Simulation summary

Crystal, Space group, Functional, Remark, Energy of mixing from TaC and TaSi in the Fm-3m structure [meV/atom]
Ta2SiC, P4/mmm, DFT-PBEsol, doubtful: it includes the strain energy of another functional's geometry, 454.4